SiCl2F2(ads) → SiClF2(ads) + Cl(ads) on Si-terminated Mo3Si(110) by rev-vdW-DF2 (remark: DFT didn't follow the whole path) → Si-Cl bond length in the transition state (breaking bond) 2.13 Å, TS imaginary mode frequency with a frozen slab (absolute value) 86 1/cm, net QTAIM charge on the adsorbate in the transition state -0.28 e, ZPE correction to the forward barrier -0.02 eV
near-interface N-Si2 dangling bond in the Si3N4/Si(001) system, 3.4 Å into the a-Si3N4 from interface 1 by HISS (remark: one site in one model; one charge is only metastable; the glass itself may hold the carrier; the same calculation in HSE06 missed its lab check) → ε(0/-1) − E_VBM, Si -0.04 eV
bare Si(001)-2×1, band of the Si-Si stretch of SiH3 bonded to Si (one mode per cell) at the reacting site after the step Si2H6(g) → Si2H5* + H* (at neighbouring atoms of two dimers in one row (bare Si and bare Ge)), lateral cell size 2.4 nm² by rev-vdW-DF2 (remark: the product may have lower forms) → mean internuclear distance r of the bonds taking part in the stretch 2.347 Å
4H-SiC in P63mc, O on C's site next to a vacancy of C, 4H polytype, charge -1, spin 1/2, on the hexagonal site of C and the quasi-cubic site of C, about Cs symmetry, nucleus: Si with 4 C at 1.88 to 1.92 Å, 4.15 Å from the atom with the most spin by PBEsol on HSE06 geometries (remark: the isotropic part lacks core polarization) → isotropic hyperfine constant a(²⁹Si) -26.0 MHz, ²⁹Si dipolar hyperfine coupling T (A∥ = a_iso + 2T) -0.15 MHz
InGaZnO4 in No. 10, V_In center, Ga and Zn ordered in rows, charge -2, spin 1/2, on the In site with 6 O at a mean 2.19 Å, about Cs symmetry, nucleus: Zn with 5 O at 1.96 to 2.21 Å, 2.02 Å from the atom with the most spin by DFT-HSE06 (remark: the isotropic part lacks core polarization) → isotropic hyperfine coupling constant of ⁶⁷Zn -17.3 MHz, Zn-67 anisotropic HFCC A_dip (A∥ = A_iso + 2A_dip) 1.92 MHz
amorphous WO3 with 4.1 OH per nm² (a model of tungsten's native oxide), carrying the product of O-H* + Ru(EtCp)2 → O-Ru(EtCp)* + EtCpH, reaction Ru(EtCp)* + H2 → RuH* + EtCpH, 1.46 nm² cell by optB88-vdW//r2SCAN+rVV10 (remark: not checked against measurements; a structure isn't fully relaxed; one patch of a glass that a learned potential made; the reference surface relaxed to a lower form) → reaction energy to the adsorbed products, relative to the separated reactants 1.27 eV, desorption energy E_des of the gas-phase product 1.50 eV
bare WC(0001), ending in W, reaction SiMe3(NMe2) → SiC4H12N* + CH3* (SiMe3(NMe2) = (dimethylamino)trimethylsilane), lateral cell area: 0.88 nm² by RPBE//r2SCAN+rVV10 (remark: r2SCAN+rVV10 missed its lab check on barriers) → saddle-point energy relative to the isolated reactants 1.53 eV
dissociative ionization of gaseous C2F5I into CF3CFI + F⁺ + 2 e⁻ by electron impact, parent molecule: pentafluoroiodoethane by B2GP-PLYP-D3(BJ)//ωB97X-D3(BJ) (remark: this method's mean absolute error is over its lab check's limit) → 0 K thermochemical threshold energy 22.13 eV
amorphous In-Ga-Zn oxide (In:Ga:Zn = 1:3:2), Ga atom (neighbours O at 1.82, 1.88 and 1.89 Å; nearest metal Zn at 3.05 Å; 1.66 Å from the defect) with the most spin in its sphere at an O vacancy (charge +1; the missing O was bonded to 2 Ga and 1 Zn; nearest metals Ga at 1.7 Å, Zn at 2.9 Å, Ga at 3.0 Å, Ga at 3.1 Å and Ga at 3.3 Å) by DFT-r2SCAN (remark: a learned potential made the glass; this form is never the stable one in HSE06) → site-projected s spin magnetisation (PAW sphere) 0.151 electrons, p-orbital spin population in the atom's PAW sphere 0.126 electrons, d spin density integrated over the atom's PAW sphere 0.001 electrons
gas-phase reaction Hf(MeCp)2(CH3)2 + Si(O)(OSiH3)2 → Hf(OSi(CH3)(OSiH3)2)(MeCp)2(CH3), second reactant: a molecular model of a silanone, which is an Si=O; surface modeled: silica by PW6B95-D3(BJ)//ωB97X-D3(BJ) (remark: not checked against measurements) → ΔH_rxn at 298 K -403.3 kJ mol⁻¹
shorted capacitor of wurtzite Al0.67Sc0.33N (0001) on Ti-ended TiN(111) and under Ru(0001), 8 cation planes thick, ordered alloy with zigzag chains of the rarer cation, rock-salt TiN and hcp Ru strained to fit the film, abrupt single-domain model by RPBE on r2SCAN+rVV10 geometries (remark: not checked against measurements; the bottom electrode is strained by up to 5.6%) → change in mean electron barrier of both interfaces on polarization reversal (Pup − P_down) -0.45 eV, net energy change on reversing the polarization from down to up -1.37 J/m^2
SiPh(OMe)3 adsorbed on amorphous HfO2 with 6.7 OH per nm², coverage 0.42 per nm², intact by r2SCAN+rVV10 (remark: one small patch, and a learned potential made the glass) → adsorbate charge state from Bader charge analysis (net charge, electron gain negative) 0.00 e, ΔE_vac on adsorption -0.29 eV
cation-anion co-doped HfO2 (V on 3.12% of metal sites, N on 1.56% of anion sites) in the antipolar orthorhombic Pbca phase, fully relaxed, single Hf31VO63N SQS by DFT-r2SCAN (remark: not checked against measurements) → smallest of the three pseudocubic lattice parameters 4.996 Å, second-longest pseudocubic lattice parameter 5.056 Å, longest pseudocubic lattice parameter 5.222 Å
bilayer of WSSe (Se-W-S from the bottom) on MoSSe (S-Mo-Se from the bottom) sliding from AbA BaB to AbA CbC stacking, bottom-up stacking notation, uppercase anions, strained into a commensurate 1×1 cell by optB86b-vdW (remark: not checked against measurements; sensitive to the choice of valence shells) → AbA BaB interlayer binding energy 25.47 meV/Å², sliding energy barrier from AbA BaB stacking 30.11 meV per unit cell, areal energy barrier for lateral sliding out of the AbA BaB stacking order 3.335 meV/Å², energy barrier for sliding out of the AbA CbC configuration 1.91 meV per unit cell, maximum shear stress along the interlayer sliding path out of AbA BaB 672 MPa
a shorted capacitor of polar (Pca21) Hf0.5Zr0.5O2 (001) between Mo(110) electrodes, 8 cation planes thick, ordered alloy, bcc Mo strained to fit the film, abrupt single-domain model, polarization counted from cubic fluorite, with 1/2 O added for each outermost cation at its top interface, polarized toward the top interface, at the interface that the polarization points toward by r2SCAN+rVV10 (remark: not checked against measurements) → Zr(film)–Mo(electrode) contacts per unit interface area 13.9 per nm², shortest contact distance between film Zr and electrode Mo atoms 2.93 Å, interatomic distance averaged over Zr(film)···Mo(electrode) contacts 3.31 Å
polar Pca2₁ HfO2 containing Y on 12.5% of cation sites together with compensating O-site vacancies on 3.12% of O sites, (001) film, εxx = εyy = 0%, single SQS cell (Hf28Y4O62) by DFT-r2SCAN (remark: not checked against measurements) → a-axis lattice parameter 5.261 Å, cell length b 5.069 Å, c-axis lattice constant 5.123 Å